Simulation summary

PBEsol ΔSCF on r2SCAN geometries gives a vacancy of Se next to interstitial H in 2H-WSe2 in P63/mmc (2H polytype, at the measured lattice, charge +1, atom: Se with 3 W at 2.51 to 2.53 Å, 4.2 Å from the defect) (remark: such values missed their lab check, which had only other elements) a Se 3d core-level binding energy shift from the defect-free crystal of 0.44 eV. HSE06 ΔSCF on r2SCAN geometries gives B on Si's site next to Se on Si's site in diamond cubic Si in Fd-3m (charge +1, atom: Se with 1 B at 2.46 Å and 3 Si at 2.50 Å, part of the defect) (remark: such values missed their lab check, which had only other elements; one k-point can split like atoms by about 0.3 eV; less sure, as charge may have moved towards the hole) a Se 3d core-level binding energy shift relative to substitutional Se on the Si site in charge state 0 of 0.93 eV.